[r²SCAN] 4H-SiC (space group P6₃mc) in which Bi replaces 2.78% of the Si atoms (1.3×10²¹ cm⁻³), periodic array of neutral dopants, site beside 4 C (quasi-cubic), at the undoped r2SCAN lattice, site symmetry 3m (remark: not checked against measurements; another form is close in energy, and other methods may prefer it): interatomic distance from Bi averaged over its first nearest neighbors (1NN) = 2.171 angstrom, minimum nearest-neighbour distance of Bi = 2.164 angstrom, longest Bi nearest-neighbor bond length = 2.191 angstrom, displacement Δr of Bi relative to the host lattice site = 0.03 angstrom, avg. NN bond length of the replaced host atom (undoped) = 1.885 angstrom, mean linear strain ε_lin if the fixed-cell constraint were released = 0.658 %
[r²SCAN] Si3Ge:Bi (P-4m2, [Bi] = 7.5×10²⁰ cm⁻³, 2.08% of Si sites), ordered alloy, periodic array of neutral dopants, site beside 2 Si and 2 Ge, at the undoped r2SCAN lattice, site symmetry mm2 (remark: not checked against measurements; another form is close in energy, and other methods may prefer it): interatomic distance from Bi averaged over its first nearest neighbors (1NN) = 2.652 angstrom, minimum nearest-neighbour distance of Bi = 2.633 angstrom, longest Bi nearest-neighbor bond length = 2.671 angstrom, displacement Δr of Bi relative to the host lattice site = 0.01 angstrom, avg. NN bond length of the replaced host atom (undoped) = 2.379 angstrom
[r²SCAN] bulk SiGe (F-43m) in which Bi substitutes for 6.25% of the Ge (N_Bi = 1.5×10²¹ cm⁻³), alloy with chemical order, periodic uncharged dopants, r2SCAN-optimized lattice of the undoped material, site-symmetry group -43m (remark: not checked against measurements): interatomic distance from Bi averaged over its first nearest neighbors (1NN) = 2.637 angstrom, displacement Δr of Bi relative to the host lattice site = 0.00 angstrom, avg. NN bond length of the replaced host atom (undoped) = 2.402 angstrom
[r²SCAN] heavily doped GaAs (F-43m) with 1.56% substitution of As by Bi ([Bi] = 3.4×10²⁰ cm⁻³), r2SCAN cell size and shape kept as before doping, periodically spaced neutral dopants, local point group -43m (remark: not checked against measurements): interatomic distance from Bi averaged over its first nearest neighbors (1NN) = 2.634 angstrom, displacement Δr of Bi relative to the host lattice site = 0.00 angstrom, avg. NN bond length of the replaced host atom (undoped) = 2.454 angstrom
[r²SCAN] P42/mnm phase of SnO2 in which bismuth substitutes for 2.08% of the tin atoms (5.7×10²⁰ dopants per cm³), periodic array of neutral dopants, at the undoped r2SCAN lattice, site symmetry mmm (remark: not checked against measurements): interatomic distance from Bi averaged over its first nearest neighbors (1NN) = 2.175 angstrom, minimum nearest-neighbour distance of Bi = 2.154 angstrom, longest Bi nearest-neighbor bond length = 2.185 angstrom, displacement Δr of Bi relative to the host lattice site = 0.00 angstrom, total moment μ_tot per dopant = 0.93 μ_B, avg. NN bond length of the replaced host atom (undoped) = 2.064 angstrom
[r²SCAN] Ge (Fd-3m) with Bi on 1.56% of the Ge sites (6.8×10²⁰ cm⁻³), periodic array of neutral dopants, at the undoped r2SCAN lattice, site symmetry -43m (remark: not checked against measurements): interatomic distance from Bi averaged over its first nearest neighbors (1NN) = 2.692 angstrom, displacement Δr of Bi relative to the host lattice site = 0.00 angstrom, avg. NN bond length of the replaced host atom (undoped) = 2.458 angstrom
[r²SCAN] SiGe (F-43m) with Bi on 3.7% of the Ge sites (8.7×10²⁰ cm⁻³), ordered alloy, periodic array of neutral dopants, at the undoped r2SCAN lattice, site symmetry -43m (remark: not checked against measurements): interatomic distance from Bi averaged over its first nearest neighbors (1NN) = 2.623 angstrom, displacement Δr of Bi relative to the host lattice site = 0.00 angstrom, avg. NN bond length of the replaced host atom (undoped) = 2.402 angstrom
[r²SCAN] 4H-SiC (space group P6₃mc) in which Bi replaces 2.08% of the C atoms (1.0×10²¹ cm⁻³), periodic array of neutral dopants, site beside 4 Si (hexagonal), at the undoped r2SCAN lattice, site symmetry 3m (remark: not checked against measurements; another form is close in energy, and other methods may prefer it): interatomic distance from Bi averaged over its first nearest neighbors (1NN) = 2.358 angstrom, minimum nearest-neighbour distance of Bi = 2.357 angstrom, longest Bi nearest-neighbor bond length = 2.361 angstrom, displacement Δr of Bi relative to the host lattice site = 0.02 angstrom, avg. NN bond length of the replaced host atom (undoped) = 1.886 angstrom, mean linear strain ε_lin if the fixed-cell constraint were released = 0.839 %